DFT results

With HISS, we obtain for interstitial H in the near-interface region of the Al2O3/GaN(0001) system (5.1 Å inside GaN from interface 2, where its N face (000-1) meets Al2O3, charge +1 geometry bonded to 1 N, charge -1 geometry bonded to 3 Ga) (remark: one site in one model; a metastable level in HSE06; the same calculation in HSE06 missed its lab check) an E(0/-1) − EV, with EV of GaN of 2.34 eV.
Calculations on interstitial H near the interface of SiO2 on the polar faces of GaN (2.2 Å into the GaN from interface 2, the N face, (000-1), of GaN against SiO2, bonded to 1 N at charge +1, bonded to 3 Ga at charge -1) with TASK (remark: one site in one model; a metastable level in HSE06; the same calculation in HSE06 missed its lab check) yield an E(0/-1) − EV, with EV of GaN of 1.07 eV.